{"formula": "orthorhombic SnAl₃Ta₂", "sg": "No. 69", "xc": "DFT (LDA)", "DOS within ~0.4 eV of E_F [states/eV per atom]": 0.430}
{"formula": "TaGe", "sg": "Fdd2", "xc": "HISS+SOC", "DOS within ~0.4 eV of E_F [states/eV per atom]": 0.590}
{"formula": "CoPdNi2N", "sg": "P4/mmm", "xc": "WC", "remark": "not the ground state", "DOS within ~0.4 eV of E_F [states/eV per atom]": 1.397, "highest spin moment of any atom [Bohr magnetons]": 1.341}
{"formula": "orthorhombic SnCuAu", "sg": "No. 44", "xc": "HISS+SOC", "DOS within ~0.4 eV of E_F [states/eV per atom]": 0.233}
{"formula": "orthorhombic SnCSi₆", "sg": "No. 25", "xc": "DFT (LDA)", "DOS within ~0.4 eV of E_F [states/eV per atom]": 0.123, "G_Hill [GPa]": 56.75, "E_VRH [GPa]": 142.2, "highest Gamma-point phonon wavenumber of the calculated cell [cm⁻¹]": 662.0, "E_mix (ref. SnSi₃ and CSi₃, both Pmmn) [meV atom⁻¹]": 128.2, "VRH Poisson's ratio": 0.253}
{"formula": "4Hb-tantalum disulfide", "case": "biaxially strained by -0.5% in the (0001) plane", "xc": "HSE06+D3(BJ)", "DOS within ~0.4 eV of E_F [states/eV per atom]": 0.401, "energy difference ΔE with respect to the unstrained lattice [meV atom⁻¹]": 0.807, "mean in-plane normal stress in the tension-positive convention [GPa]": -1.423}
{"formula": "hexagonal CdZnLa", "sg": "No. 194", "xc": "HISS", "DOS within ~0.4 eV of E_F [states/eV per atom]": 0.702, "highest Gamma-point phonon wavenumber of the calculated cell [cm⁻¹]": 155.0}
{"formula": "Ag2In4Ni2BiSb3", "sg": "C2", "xc": "DFT-r2SCAN", "DOS within ~0.4 eV of E_F [states/eV per atom]": 0.440}